crystal & space group & system & functional & remark & result \\
\hline
C (carbon) & Fd-3m & magnesium–nitrogen defect pair (Mg_C–N_C), net charge +1, S = 1 spin state, roughly trigonal (C_3v) & PBEsol on HSE06 geometries & - & N↑ − N↓ summed over all C atoms 1.87 electrons; N↑ − N↓ summed over all Mg atoms 0.12 electrons; N↑ − N↓ summed over all N atoms 0.00 electrons \\
wurtzite aluminum nitride & P6_3mc & magnesium–hydrogen defect pair (Mg_Al–H_i), spin magnetic moments of 1 and 0 μB in charge states -1 and -2, respectively & HSE06 & one charge is never the lowest (negative U); the pair isn't bound at some charges; such energies were too low in their lab check & vertical emission energy for radiative electron capture at charge state -1 1.19 eV; vertical photoionization energy for electron emission from charge state -2 3.93 eV; vertical transition energy for radiative hole capture, initial charge state -2 1.66 eV; vertical photoionisation energy for hole release from charge state -1 4.40 eV \\